| compound | symmetry | system | method | conduction-band effective mass [m_e] |
|---|---|---|---|---|
| cadmium diiodide | - | two-dimensional (2D) nanosheet, +1% biaxial strain in its plane | r2SCAN meta-GGA | 0.49 |
| GeZn2O3 | Cm | on the lattice of CdZn2O3 | RPBE | 0.68 |